Calculated properties

## vacuum-separated HfO2 (011) slab containing 8 cation planes and constructed from the non-centrosymmetric orthorhombic structure (space group Pca2_1), polar axis along c, 1 HCl adsorbed on each surface per 37 Å² cell
LDA on r2SCAN+rVV10 geometries results
remark: not checked against measurements
ΔE_bulk of the parent phase relative to the m-phase (P21/c): 48.6 meV per cation

## substrate-free ZrO2 film 10 cation layers thick, cut parallel to the (100) plane of the tetragonal P42/nmc crystal, orientation given in the axes of a 3.6 × 3.6 × 5.2 Å cell, both faces clean
r2SCAN+rVV10 results
remark: not checked against measurements
ΔE_bulk of the parent phase relative to the m-phase (P21/c): 60.9 meV per cation

## a free-standing (111) film of 5 cation layers cut from polar orthorhombic (Pca21) Hf0.5Zr0.5O2, polar axis c, Hf and Zr in alternate planes, in-plane lattice relaxed, with areas as cut, bare
one-shot HSE06 on r2SCAN+rVV10 orbitals and geometries results
remark: not checked against measurements
ΔE_bulk of the parent phase relative to the m-phase (P21/c): 66.1 meV per cation